Computed values

formula & space group & system & functional & remark & result \\
\hline
reaction 3 Ir(CH2CHCH2)3(g) + 5/3 Si3H8(g) → Ir3Si5(s) + 9 CH3CHCH2(g) + 13/6 H2(g) & - & - & ωB97M-V with measured sublimation enthalpies and rev-vdW-DF2's formation energy of the solid & this method missed its lab check & ΔH_rxn(298 K) -12.35 eV \\
amorphous form of InGaZnO4 & - & O atom (bonded to 1 In, 1 Ga and 1 Zn; 2.42 Å from the defect) at interstitial H (charge +1; as a hydroxyl; nearest metals Ga at 2.6 Å, In at 2.6 Å, Zn at 2.6 Å, Zn at 2.9 Å and Ga at 3.2 Å) & LAK on r2SCAN geometries & such values missed their lab check; a learned potential made the glass; includes a lasting rearrangement of the glass & C_Q(¹⁷O) 4.94 MHz \\
C–O bond cleavage in chemisorbed CO, leaving C and O adatoms on Ru(0001) & - & - & r2SCAN+rVV10//rev-vdW-DF2 & not checked against measurements & energy change of the surface reaction, each species adsorbed on its own -0.44 eV \\
bare Mo(110) & - & reaction Mo(cht)(CO)3 → Mo(cht)(CO)2* + CO* (Mo(cht)(CO)3 = tricarbonyl(cycloheptatriene)molybdenum), 1.12 nm² cell, gas at 10 Pa & transition-state theory on rev-vdW-DF2//r2SCAN+rVV10 & this method missed its lab check on sticking probabilities; a higher saddle may lie on the way; the adsorbed molecule has a nearly broken bond; the product can fall back, so it assumes a further step that takes 1 s & log10 of the site-normalised net rate (s⁻¹) at 150 °C, parallel reactions not considered 1.5; log10 of the site-normalised net rate (s⁻¹) at 250 °C, parallel reactions not considered 1.2; log10 of the site-normalised net rate (s⁻¹) at 350 °C, parallel reactions not considered 1.0; log10 of the site-normalised net rate (s⁻¹) at 450 °C, parallel reactions not considered 0.9 \\
iPrOH adsorbed on bare Cu2O(111) & - & molecular adsorbate, areal density 0.81 nm⁻² & r2SCAN+rVV10 & - & total Bader charge summed over the adsorbate atoms, net of nuclear charge 0.06 e; vacuum energy level shift on adsorption -0.79 eV \\
AlSb (aluminum antimonide) & F-43m, cubic & gallium atom occupying an aluminum lattice site, uncharged defects, concentration 1×10^20 cm^-3 & r2SCAN + T-matrix and Boltzmann transport & this method missed its lab check & average phonon-defect scattering rate at 0.5 THz due to the mass difference only 0.0087 ns⁻¹; average phonon-defect scattering rate at 1 THz due to the mass difference only 0.20 ns⁻¹; average phonon-defect scattering rate at 1.5 THz due to the mass difference only 2.9 ns⁻¹; average phonon-defect scattering rate at 2 THz due to the mass difference only 11 ns⁻¹; average phonon-defect scattering rate at 3 THz due to the mass difference only 6.4 ns⁻¹ \\
Os & P63/mmc & free-standing 1.73 nm thick (0001) film, 8 atomic layers, 300 K, current along [11-20] & r2SCAN meta-GGA & not checked against measurements & G_ball/W (ΔE_F = -0.2 eV) 27.9 G₀/nm; G_ball/W (ΔE_F = -0.1 eV) 28.8 G₀/nm; G_ball/W (ΔE_F = +0.1 eV) 30.1 G₀/nm; G_ball/W (ΔE_F = +0.2 eV) 30.5 G₀/nm \\
In-Sb bond breaking by HBr(aq) in InSb modeled as an In(OH)2(H2O)-SbH2 cluster & - & 3 additional explicit water molecules, 1 M preassociated etchant, direct pathway without adduct formation & LC-ωPBE-D3(BJ)/SMD//B3LYP-D4 & this method missed its lab check; the change with temperature is unreliable; a lower path may exist; the metal has fewer neighbors than in many solids, so may react far more easily than its film; the metal may hold too few waters; ωB97M-V's barriers on metals are below measured ones & log10(k_Eyring/s⁻¹) per bond at 80 °C with 1 mol/L pre-associated etchant -7.0 \\
GaMe3 adsorbed on Si(111), with one H on each top Si atom & - & coverage 0.87 per nm², intact & CCSD(T)-corrected RPA+rSE//r2SCAN+rVV10 & not checked against measurements & ΔE_ads (negative means binding) -0.35 eV \\
gaseous InEtCl & - & name: chloro(ethyl)indium & ωB97X-D3(BJ) & - & energy of zero-point vibrations 1.773 eV \\
zinc-blende Ge0.5Si0.5 & - & arsenic interstitial defect & DD-RSH-CAM & a lower state may be missing; this method missed its lab check & (0/+) charge transition level above the VBM 0.49 eV; (0/+) charge transition level below the CBM 0.52 eV; (−/0) charge transition level above the VBM 0.73 eV; (−/0) charge transition level below the CBM 0.28 eV \\
non-crystalline In-Ga oxide of metal composition In:Ga = 1:1 & - & Ga atom (bonded to 6 O; 3.76 Å from the defect) at an O vacancy (charge 0; the missing O was bonded to 4 In; nearest metals In at 1.7 Å, In at 2.1 Å, In at 2.5 Å, In at 2.6 Å and Ga at 3.8 Å) & r2SCAN meta-GGA & such values missed their lab check; a learned potential made the glass; includes a lasting rearrangement of the glass & gallium-71 quadrupolar coupling C_Q 14.9 MHz; EFG tensor asymmetry 0.03 \\
amorphous In-Ga-Zn oxide (In:Ga:Zn = 4:2:3) & - & 96 O atoms, defect-free, quenched sample 3 & r2SCAN meta-GGA & such values missed their lab check; a learned potential made the glass & absolute oxygen-17 quadrupolar coupling C_Q averaged over all oxygen atoms 3.49 MHz; average magnitude of C_Q(¹⁷O) for the 46 O atoms bonded to 3 metals 4.70 MHz; average magnitude of C_Q(¹⁷O) for the 50 O atoms bonded to 4 metals 2.37 MHz \\
amorphous SiO2 network & - & reaction Si-O + HF → Si-F + H-O of one molecule with one Si-O bond, product of attack on Si with 4 O ligands, at one bond of length 1.63 Å selected for a low TS, leaving O attached to 2 Si at 125° relative to the bond & r2SCAN+rVV10 & a learned potential made the glass & Bader effective charge of the Si being attacked 3.26 e; atoms-in-molecules (AIM) net charge of the leaving oxygen -1.47 e; Bader effective charge of the F atom originating from the molecule -0.84 e; net atomic charge of the transferred H from Bader analysis 0.68 e \\
loss of iodine from Al(CH3CH(CH2)CH3)3I* to form Al(CH3CH(CH2)CH3)3* and I* on aluminum-terminated Al3Ta(110) & - & - & RPBE//rev-vdW-DF2 & this method puts whole depositions too far uphill & energy change of the surface reaction, each species adsorbed on its own 0.19 eV \\
the transition state in the aqueous cleavage of the Si-N bond of Si(CH3)3-NHSiH3 (a cluster model of SiCN) by water & - & 3 further explicit waters, in pure water, direct path with no adduct; at this point: Si-O forms, Si-N breaks and H transfer & B3LYP-D4/C-PCM & - & distance between the central Si and the leaving N 1.949 Å; abs(ν_imag) 101 cm-1; length of the partially formed Si-O bond 2.503 Å; angle θ between the incipient bond and the bond to the leaving group (LG) 173 ° \\